compound; space group; case; theory; remark; lowest optical phonon at the zone centre (negative if imaginary) [cm⁻¹]
monoclinic ordered CdS0.25Se0.375Te0.375; Pm; -; Stillinger-Weber (force field); -; 44.19
orthorhombic Sn8AgCo; C222; -; PBE; -; 42.76
orthorhombic ordered Sc0.5In0.5N; Cmmm; -; PET-OMat-S (machine-learned potential); -; 108.4
cubic PbCr3; Pm-3n; -; r2SCAN; doubtful; 50.48
In2AlP2As; P3m1; -; r2SCAN; -; 47.72
cubic InAgLi2; F-43m; -; PBEsol; -; 126.9
MnSe; P63/mmc; at 4 GPa; r2SCAN; "not the ground state; doubtful: it relaxed to a cell whose proportions differ from the given one's by over 8%"; 50.98
Cs2AuAsCl6; P4/mmm; -; PET-MAD-S 1.6 (machine-learned potential); -; -116.2